Computed values

| Formula | Symmetry | Method | Am 6d electron count per atom (filled states) | Am 5f electron count per atom (filled states) | Occupied Am 5f band center relative to the Fermi level [eV] | S 3p electron count per atom (filled states) | Occupied S 3p band center relative to the Fermi level [eV] |
|---|---|---|---|---|---|---|---|
| NaAmS2 | R-3m | r2SCAN | 2.0 | 6.4 | -0.87 | 4.7 | -2.61 |